Calculated properties

Task: estimate the MS2 result for ordered Ge0.75Si0.25 [R3m].
Answer: calculated band gap 0.74 eV